Calculated properties

## wurtzite AlN with Si on 6.25% of the cation sites and compensating vacancies on 2.08% of the cation sites, stress-free, one quasi-random Al44Si3N48 cell
LDA results
remark: the same calculation in r2SCAN+rVV10 missed its lab check
electromechanical coupling coefficient k_t²: 8.1 %